| Formula | Space group | Functional | Result |
|---|---|---|---|
| Na<sub>4</sub>CrO<sub>4</sub> | P-1 | r2SCAN with spin–orbit coupling | magnetocrystalline anisotropy constant 0.0056 MJ/m³; E<sub>MCA</sub> 0.0043 meV per magnetic atom |
| Ni<sub>2</sub>Pt<sub>3</sub>Ag | P-3m1 | r2SCAN with spin–orbit coupling | magnetocrystalline anisotropy constant 2.11 MJ/m³; E<sub>MCA</sub> 0.57 meV per magnetic atom; anisotropy field 16 T; hardness parameter κ 4.85; theoretical limit of the magnetic energy product (BH)_max 22 kJ/m³ |
| BaMnZnP | P4/nmm | r2SCAN with spin–orbit coupling | magnetocrystalline anisotropy constant 0.19 MJ/m³; E<sub>MCA</sub> 0.11 meV per magnetic atom |
| GdCuO<sub>2</sub> | R-3m | r2SCAN with spin–orbit coupling | magnetocrystalline anisotropy constant 0.37 MJ/m³; E<sub>MCA</sub> 0.15 meV per magnetic atom |
| CrPdPt<sub>2</sub> | P4/mmm | r2SCAN with spin–orbit coupling | magnetocrystalline anisotropy constant -1.23 MJ/m³; E<sub>MCA</sub> -0.45 meV per magnetic atom |
| CoNi<sub>4</sub>Rh<sub>4</sub> | I4/mmm | r2SCAN with spin–orbit coupling | magnetocrystalline anisotropy constant -0.44 MJ/m³; E<sub>MCA</sub> -0.060 meV per magnetic atom |
| Co<sub>2</sub>NiSi<sub>2</sub> | Pmma | r2SCAN with spin–orbit coupling | magnetocrystalline anisotropy constant 0.072 MJ/m³; E<sub>MCA</sub> 0.025 meV per magnetic atom |
| La12Co6Ga | Im-3 | r2SCAN with spin–orbit coupling | magnetocrystalline anisotropy constant 0.049 MJ/m³; E<sub>MCA</sub> 0.027 meV per magnetic atom |
| Fe2WAl | P4/mmm | r2SCAN with spin–orbit coupling | magnetocrystalline anisotropy constant -3.88 MJ/m³; E<sub>MCA</sub> -0.64 meV per magnetic atom |
| Mn$_{3}$YGe$_{2}$ | P6$_{3}$/mmc, hexagonal | r2SCAN with spin–orbit coupling | magnetocrystalline anisotropy constant 0.54 MJ/m³; anisotropy field 4.3 T |
| Ag2MnAsSe4 | I-4 | r2SCAN with spin–orbit coupling | magnetocrystalline anisotropy constant 0.16 MJ/m³; E<sub>MCA</sub> 0.20 meV per magnetic atom; anisotropy field 1.8 T |
| NaAlCrF<sub>6</sub> | Imma | r2SCAN with spin–orbit coupling | magnetocrystalline anisotropy constant 0.070 MJ/m³; E<sub>MCA</sub> 0.049 meV per magnetic atom |
| CoNiGe | P63/mmc | r2SCAN with spin–orbit coupling | magnetocrystalline anisotropy constant 0.17 MJ/m³; E<sub>MCA</sub> 0.037 meV per magnetic atom |
| Y<sub>2</sub>Co<sub>5</sub>B<sub>4</sub> | Fmmm | r2SCAN with spin–orbit coupling | magnetocrystalline anisotropy constant 0.0092 MJ/m³; E<sub>MCA</sub> 0.0071 meV per magnetic atom |
| CrNi<sub>6</sub>Rh | P-6m2 | r2SCAN with spin–orbit coupling | magnetocrystalline anisotropy constant 0.21 MJ/m³; E<sub>MCA</sub> 0.017 meV per magnetic atom; anisotropy field 0.48 T; hardness parameter κ 0.47; theoretical limit of the magnetic energy product (BH)_max 236 kJ/m³ |
| MnAu<sub>6</sub>In | C2/m | r2SCAN with spin–orbit coupling | magnetocrystalline anisotropy constant 0.067 MJ/m³; E<sub>MCA</sub> 0.059 meV per magnetic atom |
| ZrMnPd<sub>14</sub> | P4/mmm | r2SCAN with spin–orbit coupling | magnetocrystalline anisotropy constant -0.0029 MJ/m³; E<sub>MCA</sub> -0.0044 meV per magnetic atom |
| MgMnAu<sub>2</sub> | P4/mmm | r2SCAN with spin–orbit coupling | magnetocrystalline anisotropy constant -1.63 MJ/m³; E<sub>MCA</sub> -0.69 meV per magnetic atom |
| MnCo<sub>2</sub>InC | P4/mmm | r2SCAN with spin–orbit coupling | magnetocrystalline anisotropy constant 0.19 MJ/m³; E<sub>MCA</sub> 0.024 meV per magnetic atom |
| EuCu<sub>2</sub>SiS<sub>4</sub> | I-42m | r2SCAN with spin–orbit coupling | magnetocrystalline anisotropy constant -0.36 MJ/m³; E<sub>MCA</sub> -0.35 meV per magnetic atom |
| Sc<sub>3</sub>FeGa<sub>3</sub>Sn<sub>2</sub> | P-62m | r2SCAN with spin–orbit coupling | magnetocrystalline anisotropy constant 0.079 MJ/m³; E<sub>MCA</sub> 0.086 meV per magnetic atom |
| Ce<sub>2</sub>Fe<sub>17</sub>C<sub>3</sub> | R-3m | r2SCAN with spin–orbit coupling | magnetocrystalline anisotropy constant -0.35 MJ/m³; E<sub>MCA</sub> -0.032 meV per magnetic atom |
| Y<sub>3</sub>Co<sub>4</sub>Al<sub>4</sub> | I-43m | r2SCAN with spin–orbit coupling | magnetocrystalline anisotropy constant 0.064 MJ/m³; E<sub>MCA</sub> 0.019 meV per magnetic atom |
| SrCo<sub>2</sub>GeN | Cmcm | r2SCAN with spin–orbit coupling | magnetocrystalline anisotropy constant 0.073 MJ/m³; E<sub>MCA</sub> 0.017 meV per magnetic atom |